Au7CdAl2 (space group I4/mmm), (001) slab by r2SCAN meta-GGA => electron work function 4.23 eV
Na5GaGe2 (space group Ibam), (100) slab by r2SCAN meta-GGA => electron work function 2.14 eV
BaIr2In3 (space group Cmcm), (110) slab by r²SCAN+rVV10 => electron work function 3.24 eV
Zr4NbTe4 (space group I4/m), (110) slab by r²SCAN+rVV10 => electron work function 3.50 eV
CuSbSe (space group Pmn21), (100) slab by r²SCAN+rVV10 => electron work function 4.80 eV
Tb2Rh3Ga5 (space group Ibam), (101) slab by r2SCAN meta-GGA => electron work function 3.97 eV
Zr2IrAl3 (space group R-3m), (12-32) slab by r2SCAN meta-GGA => electron work function 3.88 eV
HfZrC (space group C2/m), (101) surface by r2SCAN meta-GGA => electron work function 3.62 eV
Co2C (space group Pnnm), (110) slab by r2SCAN meta-GGA => electron work function 4.08 eV
TmCoGa3 (space group Pnma), (101) slab by r2SCAN meta-GGA => electron work function 4.03 eV
Hf2TcZn (space group Fm-3m), (110) slab by r2SCAN meta-GGA => electron work function 4.35 eV
Ta3NiB3 (space group Cmcm), (001) slab, without spin polarization by r2SCAN meta-GGA => electron work function 4.40 eV
TmMn4Si2 (space group Cmmm), (130) slab by r2SCAN meta-GGA => electron work function 4.04 eV
Sc2Pt (space group Pnma), (001) slab by r2SCAN meta-GGA => electron work function 3.06 eV
shandite-type Co3Sn2S2, (0001) slab by r2SCAN meta-GGA => electron work function 4.93 eV
Ho3AlC3 (space group Pnma), (100) slab by r2SCAN meta-GGA => electron work function 2.95 eV
FeCo6 (space group C2/m), (010) surface by r2SCAN meta-GGA => electron work function 4.87 eV
L10 CoNi, (101) slab by r2SCAN meta-GGA => electron work function 5.00 eV
Ni3Rh4 (space group I4/mmm), (105) slab by r2SCAN meta-GGA => electron work function 4.78 eV
TaB (space group Cmcm), (010) surface, another cut by r2SCAN meta-GGA => electron work function 4.23 eV [experimental value: TaB (Cmcm): work function = 2.9 eV]
Mo2CoB2 (space group Immm), (011) surface, no spin by r2SCAN meta-GGA => electron work function 4.39 eV
CaZr2Ir2 (space group I4/mmm), (103) slab by r2SCAN meta-GGA => electron work function 3.16 eV
Y3Ni2Zn9 (space group Immm), (100) surface, no spin by r2SCAN meta-GGA => electron work function 4.09 eV
SrNbO3 (space group Pnma), (121) slab by r2SCAN meta-GGA => electron work function 2.64 eV